Computed values

compound & space group & case & method & remark & result \\
\hline
germanium & - & substitutional As paired with substitutional N (AsGe–NGe), at the measured lattice, charge 0, C3v symmetry & RPBE & - & average distance between the defect N and its 3 neighbouring Ge atoms in a supercell of 64 lattice sites sampled at a single k-point 1.959 Å \\
polar orthorhombic (Pca21) HfO2 with Ba on 3.12% of the cation sites and Mo on 3.12% of the cation sites & - & stress-free, one quasi-random Hf30BaMoO64 cell & r2SCAN+rVV10 & - & effective coordination number around Ba 6.9; mean interatomic distance from Ba to its bonded neighbors 2.481 Å; effective coordination number around Hf 6.6; mean interatomic distance from Hf to its bonded neighbors 2.130 Å; effective coordination number around Mo 6.0; mean interatomic distance from Mo to its bonded neighbors 1.962 Å \\
SiO2 on Si0.5Ge0.5(001) pseudomorphic to Si & - & Si dangling bond (backed by two Si and one Ge, a centre of the Pb family) near the interface, 0.9 Å into the Si0.5Ge0.5 from interface 1, total charge 0, reaction: Si-H + HF → Si-F + H2 & r2SCAN + harmonic transition-state theory & one path at one site in one model; only H's modes are counted; no tunnelling; not checked against measurements & KIE (kH/kD) of the forward reaction at 125 °C 3.4; KIE (kH/kD) of the forward reaction at 400 °C 2.3 \\
monoclinic ZrO2 & P21/c & Mn on Zr's site, charge -1, spin 2, about C1 symmetry, nucleus: Mn with 6 O at 1.89 to 2.28 Å, part of the defect and with the most spin & r2SCAN on HSE06 geometries & not checked against measurements & nuclear quadrupole coupling constant of ⁵⁵Mn -39.6 MHz \\